DFT results

| crystal | symmetry | functional | wavenumber of the lowest-lying optical phonon at the Brillouin zone centre (negative if imaginary) [1/cm] |
|---|---|---|---|
| SrCaCu2As2 | P-3m1 | r2SCAN | 81.65 |